First-principles data

Within r²SCAN+rVV10, C14H16N2S4 (space group C2/c) is found to have an elastic constant (C46) of 1.9 GPa.

ordered PtSb0.5As0.5 (space group P3m1) was studied in DFT (r2SCAN), where its reflectance (450 nm) equals 62 %, its reflectance (550 nm) equals 65 %, its reflectance (633 nm) equals 59 % and its reflectance (650 nm) equals 58 %.

Within r²SCAN+rVV10, C6H2ClN3O6 (space group P21/c) is found to have a calculated band gap of 2.98 eV.

Within DFT (r2SCAN), Ag4Au4Ga (space group I4/mmm) is found to have an electrons per atom (filled shells, Ag 4d) of 9.8, a band centre from the Fermi level (filled shells, Ag 4d) of -4.88 eV, an electrons per atom (filled shells, Au 5d) of 9.8, a band centre from the Fermi level (filled shells, Au 5d) of -4.44 eV, an electrons per atom (filled shells, Ga 4s) of 1.5 and a band centre from the Fermi level (filled shells, Ga 4s) of -6.54 eV.

Sr2CaZn6 (space group P6/mmm) was studied in DFT (r2SCAN), where its energy of formation equals -0.25 eV per atom.

RbPbPaS4 (space group Imma) was studied in r²SCAN+rVV10, where its electron mass (along a) equals 2.3 m_e, its electron mass (along b) equals 15 m_e and its electron mass (along c) equals 26 m_e.

CoSbS3 (space group Pnma) was studied in DFT (r2SCAN), where its mean electron mass equals 1.00 electron masses.

Within DFT (r2SCAN), BaPt2Cu3 (space group P6/mmm) is found to have a quadrupole coupling size (Cu) of 34.8 MHz and a highest NQR line (Cu) of 17.5 MHz.

N2H9InP2O8 (space group Fdd2) was studied in r²SCAN + SOC, where its valence spin splitting equals 0.00 meV and its conduction spin splitting equals 0.00 meV.

Within DFT (r2SCAN), SrRh6Ga12 (space group R-3m) is found to have a reflectance (450 nm) of 51 %, a reflectance (550 nm) of 48 %, a reflectance (633 nm) of 54 % and a reflectance (650 nm) of 54 %.

CoIrO4 (space group Cmmm) was studied in r²SCAN+U, where its bulk modulus equals 179 GPa.

Within DFT (r2SCAN), K2PbSnO4 (space group Pmn21) is found to have a distance to the next valence band of 0.00 eV.